Compound & Symmetry & System & lab value & Functional & Bulk modulus K [GPa] \\
\hline
monoclinic Hf3Zr2C2N3 & Cm & - & - & PET-OMAD-S (machine-learned potential) & 237 \\
tetragonal Pt4AgAuIn2 & P4/mmm & - & - & PET-OMat-S (machine-learned potential) & 158 \\
orthorhombic ordered Ta0.5Nb0.5O2 & Cmmm & - & - & SevenNet-l3i5 (machine-learned potential) & 221 \\
hcp Al & P63/mmc & started as hcp & Al (Fm-3m): bulk modulus = 72.2 GPa (isothermal) & EAM (force field) & 66 \\
Mg3Cu3As4 & P-43m & - & - & PET-OMAD-S (machine-learned potential) & 69 \\
cubic TiMoCo2 & Fm-3m & - & - & PBE & 197 \\
trigonal CoNiCu2 & P3m1 & - & - & PET-OMat-S (machine-learned potential) & 167 \\
cubic MnAg & Pm-3m & at the lattice parameters of CdAg & - & SevenNet-0 (machine-learned potential) & 30 \\
rhombohedral ordered Sc0.5In0.5N & R-3m & - & - & r2SCAN & 200 \\
cubic perovskite PbTiO3 & - & - & PbTiO3 (tetragonal perovskite, P4mm): bulk modulus = 82.4 GPa (powder, 298 K, Birch-Murnaghan fit, K0' fixed at 4, diamond-anvil X-ray diffraction) & PBE & 173 \\
N-phase NaNbO3 & - & - & NaNbO3 (Pbcm): bulk modulus = 157.5 GPa (298 K) & PET-OMat-S (machine-learned potential) & 100 \\
cubic YAl3 & Pm-3m & at the lattice parameters of YPt3 & - & vdW-DF-cx & 128 \\
monoclinic Al4Sb3Bi & Cm & - & - & PET-OMat-S (machine-learned potential) & 45 \\
monoclinic ZnSiO3 & Cm & - & ZnSiO3 (ilmenite): bulk modulus = 216 GPa (K' assumed 4, static compression XRD) & SevenNet-l3i5+D3(BJ) (machine-learned potential) & 121 \\
AgCrWS4 & P2/m & - & - & MACE-MPA-0 (machine-learned potential) & 45 \\
hexagonal Mg2CrB6 & P6/mmm & - & - & PET-OMat-S (machine-learned potential) & 174 \\